{"compound": "CaB2C2", "space_group": "I4/mcm", "system": "substitutional vanadium impurity at the Ca site, in the growth environment that most promotes this defect", "method": "r2SCAN with HSE06 band edges", "midgap formation energy [eV]": 3.10}
{"compound": "M'-TaLuO4", "space_group": "P2/c", "system": "point defect v_{Lu}, in the growth environment that most promotes this defect", "method": "r2SCAN with HSE06 band edges", "remark": "further charges may be stable", "midgap formation energy [eV]": 1.93}
{"compound": "ordered AlSb0.5As0.5", "space_group": "P-4m2", "system": "point defect As_{Al}, in the growth environment that most promotes this defect", "method": "r2SCAN+rVV10 with HSE06 band edges", "midgap formation energy [eV]": 2.25}
{"compound": "SiAsTe3", "space_group": "R-3", "system": "point defect N_{Te}, in the growth environment that most promotes this defect", "method": "r2SCAN+rVV10 with HSE06 band edges", "midgap formation energy [eV]": 2.91}
{"compound": "TiSi2O6", "space_group": "C2/c", "system": "point defect N_{O}, 8f (0.12, 0.07, 0.63), growth conditions giving the lowest defect formation energy", "method": "r2SCAN with HSE06 band edges", "remark": "further charges may be stable", "midgap formation energy [eV]": 2.29}
{"compound": "GaAs (gallium arsenide)", "system": "point defect Si_{As}, in the growth environment that most promotes this defect", "method": "r2SCAN with HSE06 band edges", "midgap formation energy [eV]": 0.26}
{"compound": "BiPS4", "space_group": "Ibca", "system": "S vacancy, site 16f at 0.1 0.11 0.5, in the growth that favours it most", "method": "r2SCAN+rVV10 with HSE06 band edges", "remark": "further charges may be stable", "midgap formation energy [eV]": 0.72}
{"compound": "half-Heusler RuTaSb", "system": "point defect As_{Sb}, in the growth environment that most promotes this defect", "method": "r2SCAN with HSE06 band edges", "midgap formation energy [eV]": 0.23}